{"formula": "Be3La2As2P2", "sg": "Amm2, No. 38", "xc": "HSE06", "calculated band gap [eV]": 0.00}
{"formula": "AlInN2", "sg": "P2/m, No. 10", "xc": "B3LYP", "calculated band gap [eV]": 3.29, "experimental value": "Al0.5In0.5N (alloy, wurtzite, P63mc): optical gap 2.56 eV (film, sputtered on sapphire, degenerate n-type 10^20-10^21 cm-3, Burstein-Moss shifted)"}
{"formula": "CrMoCN", "sg": "P-6m2", "case": "(11-20) surface, 5.5 Å film", "xc": "PBEsol", "remark": "doubtful", "calculated band gap [eV]": 0.00}
{"formula": "Al2PAs", "sg": "R3m", "case": "(11-20) surface, 11.8 Å film", "xc": "rSCAN", "calculated band gap [eV]": 1.38}
{"formula": "wurtzite AlN", "sg": "P63mc", "case": "(11-20) surface, 4.7 Å film", "xc": "HSE06@PBE", "calculated band gap [eV]": 3.29, "experimental value": "bulk AlN (wurtzite, P63mc): band gap 6.02 eV (298 K)"}
{"formula": "Ge5STe4", "sg": "Cm, No. 8", "xc": "GLLB-SC", "calculated band gap [eV]": 1.01}
{"formula": "NaLiTaNbO6", "sg": "R3, No. 146", "xc": "PBE0@PBE", "calculated band gap [eV]": 5.79}
{"formula": "LiCaP", "sg": "P-62m", "case": "(10-10) surface, 6.0 Å film", "xc": "PBEsol", "calculated band gap [eV]": 0.74}